Computed values

crystal & case & method & remark & result \\
\hline
gas-phase reaction CH2CCHNH2 → CHCCHNH + H2 & - & CCSD(T)//PBE0-D3(BJ) & not checked against measurements & reaction enthalpy at 298 K 112.7 kJ mol⁻¹ \\
gas-phase reaction CH2CHNCCH2 → CH2CN + CH2CH & - & CCSD(T)//PBE0-D3(BJ) & not checked against measurements & reaction enthalpy at 298 K 273.5 kJ mol⁻¹ \\
gas-phase reaction Hf(CH3O)(MeCp)2(CH3) + SiH3OSiOSiH3 → Hf(Si(CH3)(OSiH3)2)(CH3O)(MeCp)2 & second reactant: a molecular model of a twofold Si, which is a silylene; surface modeled: silica & r²SCAN-D4//ωB97X-D3(BJ) & not checked against measurements & enthalpy of reaction at 298 K -193.4 kJ mol⁻¹ \\
the gas-phase abstraction Ga(C2H5)3 + CH3 → Ga(C2H4)(C2H5)2 + CH4 & - & r²SCAN-D4//ωB97X-D3(BJ) & - & enthalpy of reaction at 298 K -65.9 kJ mol⁻¹ \\
gas-phase formation of Zr(OOH)F$_3$ and HF from ZrF$_4$ and H$_2$O$_2$ by protonolysis & - & r²SCAN-D4//ωB97X-D3(BJ) & the same calculation in ωB97M-V missed its lab check on transition metals' reaction enthalpies & enthalpy of reaction at 298 K 26.4 kJ mol⁻¹ \\
insertion WCl$_5$(g) + GeH$_2$(g) → W(GeH$_2$Cl)Cl$_4$(g) & - & ωB97M-V//ωB97X-D3(BJ) & this method missed its lab check on transition metals' reaction enthalpies; strong spin-orbit coupling is left out; the bond is only partly broken in the product & enthalpy of reaction at 298 K -184.3 kJ mol⁻¹; Gibbs free energy of reaction at 100 °C and 1 bar -125.2 kJ mol⁻¹; Gibbs free energy of reaction at 200 °C and 1 bar -109.4 kJ mol⁻¹; Gibbs free energy of reaction at 300 °C and 1 bar -93.7 kJ mol⁻¹; Gibbs free energy of reaction at 400 °C and 1 bar -78.2 kJ mol⁻¹ \\
gas-phase ligand exchange Al(CH3CH(CH3)O)(CH3)2 + Ga(CH3)3 → Al(CH3)3 + Ga(CH3CH(CH3)O)(CH3)2 & - & PBE0-D3(BJ)//ωB97X-D3(BJ) & not checked against measurements & enthalpy of reaction at 298 K 55.2 kJ mol⁻¹ \\
gas-phase ligand-exchange reaction ZrHCl$_3$ + AlH$_3$ → ZrH$_2$Cl$_2$ + AlH$_2$Cl & - & PW6B95-D3(BJ)//ωB97X-D3(BJ) & not checked against measurements & enthalpy of reaction at 298 K 50.0 kJ mol⁻¹ \\
the gas-phase ligand exchange BH(CH3)2 + BH3 → BH2CH3 + BH2CH3 & - & PW6B95-D3(BJ)//ωB97X-D3(BJ) & not checked against measurements & enthalpy of reaction at 298 K -1.9 kJ mol⁻¹ \\
gas-phase protolysis Cu(iPr-amd) + H2O2 → Cu(OOH) + HiPr-amd & HiPr-amd: N,N'-diisopropylacetamidine, iPr-amd: N,N'-diisopropylacetamidinate & PBE0-D3(BJ)//ωB97X-D3(BJ) & the same calculation in ωB97M-V missed its lab check on transition metals' reaction enthalpies & enthalpy of reaction at 298 K 46.3 kJ mol⁻¹ \\
gas-phase ligand-exchange reaction TaHCl$_4$ + AlH$_3$ → TaH$_2$Cl$_3$ + AlH$_2$Cl & - & ωB97M-V//ωB97X-D3(BJ) & not checked against measurements & enthalpy of reaction at 298 K -21.4 kJ mol⁻¹; Gibbs free energy of reaction at 100 °C and 1 bar -27.7 kJ mol⁻¹; Gibbs free energy of reaction at 200 °C and 1 bar -29.5 kJ mol⁻¹; Gibbs free energy of reaction at 300 °C and 1 bar -31.2 kJ mol⁻¹; Gibbs free energy of reaction at 400 °C and 1 bar -32.9 kJ mol⁻¹ \\
the gas-phase protolysis ZrCl4 + CH3CH2OH → Zr(CH3CH2O)Cl3 + HCl & - & PW6B95-D3(BJ)//ωB97X-D3(BJ) & the same calculation in ωB97M-V missed its lab check on transition metals' reaction enthalpies & enthalpy of reaction at 298 K -8.0 kJ mol⁻¹ \\
gas-phase abstraction MoO2(acac)2 + CH3 → MoO2(CH3C(O)CHC(CH2)O)(acac) + CH4 & acac: acetylacetonate & PBE0-D3(BJ)//ωB97X-D3(BJ) & the same calculation in ωB97M-V missed its lab check on transition metals' reaction enthalpies & enthalpy of reaction at 298 K -52.7 kJ mol⁻¹ \\
gas-phase reaction MoO2Br2 + Si(NH2)3 → MoOBr2 + Si(O)(NH2)3 & second reactant: a molecular model of a K centre, which is a threefold Si with an unpaired electron; surface modeled: silicon nitride & CCSD(T)//ωB97X-D3(BJ) & not checked against measurements; the pair has a much lower bound form, so the molecule may stay on the site instead & enthalpy of reaction at 298 K 91.5 kJ mol⁻¹ \\
gas-phase formation of CrO$_2$(NH$_2$NH)Cl and HCl from CrO$_2$Cl$_2$ and N$_2$H$_4$ by protonolysis & - & PW6B95-D3(BJ)//ωB97X-D3(BJ) & the same calculation in ωB97M-V missed its lab check on transition metals' reaction enthalpies & enthalpy of reaction at 298 K -9.0 kJ mol⁻¹ \\
gas-phase formation of RhBr(CO)$_4$ and H$_2$ from RhH(CO)$_4$ and HBr by protonolysis & - & PW6B95-D3(BJ)//ωB97X-D3(BJ) & the same calculation in ωB97M-V missed its lab check on transition metals' reaction enthalpies & enthalpy of reaction at 298 K -23.4 kJ mol⁻¹ \\
the gas-phase oxidative addition Ir(EtCp)(CO) + SiH2Cl2 → IrH(SiHCl2)(EtCp)(CO) & - & ωB97M-V//ωB97X-D3(BJ) & this method missed its lab check on transition metals' reaction enthalpies; strong spin-orbit coupling is left out & enthalpy of reaction at 298 K -327.2 kJ mol⁻¹; Gibbs free energy of reaction at 100 °C and 1 bar -251.1 kJ mol⁻¹; Gibbs free energy of reaction at 200 °C and 1 bar -230.0 kJ mol⁻¹; Gibbs free energy of reaction at 300 °C and 1 bar -208.9 kJ mol⁻¹; Gibbs free energy of reaction at 400 °C and 1 bar -187.8 kJ mol⁻¹ \\
gas-phase protolysis Si(CH3)3(N(CH3)2) + CH3SH → Si(CH3)2(N(CH3)2)(SCH3) + CH4 & - & PBE0-D3(BJ)//ωB97X-D3(BJ) & - & enthalpy of reaction at 298 K -75.5 kJ mol⁻¹ \\
gas-phase formation of SiHI$_2$SCH$_3$ and H$_2$ from SiH$_2$I$_2$ and CH$_3$SH by protonolysis & - & CCSD(T)//ωB97X-D3(BJ) & - & enthalpy of reaction at 298 K -55.7 kJ mol⁻¹ \\
gas-phase silylation reaction NiCl$_2$ + SiHCl$_3$ → Ni(SiCl$_3$)Cl + HCl & - & PBE0-D3(BJ)//ωB97X-D3(BJ) & not checked against measurements; an atom bridges the metal and another atom in the product & enthalpy of reaction at 298 K 99.2 kJ mol⁻¹ \\
gas-phase ligand-exchange reaction GaH$_2$F + AlH$_3$ → GaH$_3$ + AlH$_2$F & - & CCSD(T)//ωB97X-D3(BJ) & not checked against measurements & enthalpy of reaction at 298 K -90.5 kJ mol⁻¹ \\
gas-phase protolysis Rh(CH2CHCHCH2)Cp + CH3C(O)OH → Rh(CH2CHCHCH2)(CH3C(O)O) + CpH & - & r²SCAN-D4//ωB97X-D3(BJ) & the same calculation in ωB97M-V missed its lab check on transition metals' reaction enthalpies & enthalpy of reaction at 298 K 89.3 kJ mol⁻¹ \\
gas-phase protolysis Cu(dmap)2 + HCOOH → Cu(HCOO)(dmap) + Hdmap & Hdmap: 1-dimethylamino-2-propanol, dmap: 1-dimethylamino-2-propoxide & ωB97M-V//ωB97X-D3(BJ) & this method missed its lab check on transition metals' reaction enthalpies & enthalpy of reaction at 298 K 11.2 kJ mol⁻¹; Gibbs free energy of reaction at 100 °C and 1 bar -4.4 kJ mol⁻¹; Gibbs free energy of reaction at 200 °C and 1 bar -8.5 kJ mol⁻¹; Gibbs free energy of reaction at 300 °C and 1 bar -12.6 kJ mol⁻¹; Gibbs free energy of reaction at 400 °C and 1 bar -16.7 kJ mol⁻¹ \\
gas-phase protolysis Ti(N(CH3)2)2Cl2 + N2H4 → Ti(N(CH3)2)2(NH2NH)Cl + HCl & - & PBE0-D3(BJ)//ωB97X-D3(BJ) & the same calculation in ωB97M-V missed its lab check on transition metals' reaction enthalpies & enthalpy of reaction at 298 K 58.8 kJ mol⁻¹ \\